Formula, Space group, System, measured, Theory, Remark, E_vac − E_F [eV]
In, -, "(110) film, about 13 Å thick, with Ta for the outermost In", -, DFT-PBEsol, -, 4.83
(112̄0)-oriented AgAl₂Cu surface, "R3m, no. 160", 8.6 Å thick, -, vdW-DF, -, 3.93
NbIr3, -, "(111) film, about 9 Å thick, with Ni for the outermost Ir", -, DFT-PBEsol, -, 4.74
(112̄0)-oriented GaP₆Sb surface, "R3m, no. 160", 18.2 Å thick, -, DFT-r2SCAN, -, 4.96
Co, Fm-3m, "(111) surface, 10.0 Å film", "Co (fcc, Fm-3m): work function 5 eV", RPBE, doubtful, 5.05
(1 1 0)-oriented B₂HfV surface, "Pmn2₁, no. 31", 8.2 Å thick, -, DFT-PBEsol, -, 4.12
(1 0 0)-oriented NNbTa surface, "P4/nmm, no. 129", 4.7 Å thick, -, DFT (LDA), -, 4.09
Ti2W3, C2/m, "(100) surface, 19.3 Å film", -, DFT-PBE, -, 3.95